Calculated properties

compound & space group & functional & remark & formation enthalpy [eV atom⁻¹] & experimental value \\
\hline
CaMg2Pt2 & I4/mmm & rMS-RPBEl & - & -0.7 & - \\
RbLiCdO2 & C2/m & DFT (PBEsol) & - & -1.4 & - \\
Hf2N2Se & Immm & HSE06 hybrid DFT & - & -1.8 & - \\
Al₃Ga₂InS₃Se₃ & P31m & rVV10 & - & -0.7 & - \\
Be2Ge2PAs3 & C2 & r2SCAN meta-GGA & - & -0.3 & - \\
BaFKS & P4/nmm & r2SCAN meta-GGA & - & -2.5 & - \\
N₃V₂Zr & P4/nmm & mBEEF & - & -1.2 & - \\
Ge₂Ru₂SrY & P4mm & DFT (PBEsol) & - & -0.6 & - \\
HgMgO₂ & P6₃/mmc & LAK & - & -1.6 & - \\
Ag₂CdS₄Sn & Pm & DFT (PBEsol) & - & -0.3 & Ag2CdS4Sn (phase not stated): formation enthalpy -383.3 kJ/mol (298 K) \\
IrNi₇Ta₄ & C2/m & r²SCAN+rVV10 & - & -0.2 & - \\
Li3AgIn2Cl6 & C2 & r2SCAN meta-GGA & - & -1.4 & - \\
Al₄As₃Sb & P3m1 & PBEsol+D3(BJ) & - & -0.2 & - \\
AlW & Fd3̄m & r²SCAN+D3(BJ)-ATM & - & -0.1 & - \\
Pb2GeSeTe2 & Imm2 & PET-OMat-S (machine-learned potential) & - & -0.3 & - \\
GeO₈Si₂Sn & P2/m & DFT (PBEsol) & - & -2.2 & - \\
Rh₂Sc₃Ti & P4mm & r²SCAN+SOC & - & -0.6 & - \\
AsIn₃Te₄Zn & P1 & PET-OMAD-S (machine-learned potential) & - & -0.3 & - \\
In2Te3 & P21/m & r2SCAN meta-GGA & - & -0.4 & In2Te3 (F-43m): formation enthalpy -47 kcal/mol (298 K) \\
CdHg₂S₆Zn₃ & Pmm2 & r2SCAN meta-GGA & - & -0.7 & - \\
BiSe₆Y₃ & Pm & rVV10 & - & -1.5 & - \\
AgSbSe & C2/m & HSE06 hybrid DFT & - & -0.1 & - \\
CuNbNi₂ & P4/mmm & HSE06 hybrid DFT & - & 0.1 & - \\
HfMnIrRh & F-43m & PET-OMat-S (machine-learned potential) & - & -0.6 & - \\
CdHg₃STe₃ & Amm2 & rSCAN & doubtful: it includes the strain energy of another functional's geometry & -0.3 & - \\
Mo3Nb & Cmcm & HSE06 hybrid DFT & doubtful: it includes the strain energy of another functional's geometry & -0.1 & - \\
Ge₂Si₂TaW & Amm2 & OFR2 & - & -0.2 & - \\
AlLaSSe & Pm & r2SCAN meta-GGA & - & -1.6 & - \\
Cs₄H₄PdPt & Cmmm & DFT (PBEsol) & - & -0.3 & - \\
Cu₃Ni & I4/mmm & revTPSS & - & 0.0 & - \\
GeO₆Ru₂ & P3̄1m & SevenNet-l3i5 (machine-learned potential) & - & -1.1 & - \\
GeV₅ & Cmmm & HSE06 hybrid DFT & doubtful: it includes the strain energy of another functional's geometry & -0.3 & - \\